[r2SCAN+rVV10] Nb21S8 (I4/m): V/N = 16.4 A^3/atom
[r2SCAN] PSSc2 (R-3m): V/N = 18.3 A^3/atom